Computed values

With rev-vdW-DF2, we obtain for the elementary step AlH(CH3)I* → AlH(CH3)* + I* on the Al/Cu-terminated η2-CuAl(001) surface, with cell axes ordered b < c < a an Al-I bond length in the transition state (breaking bond) of 3.31 angstrom, a ν‡ (magnitude of the imaginary frequency, fixed slab) of 97 cm-1 and a zero-point energy correction to the forward activation energy of -0.01 eV.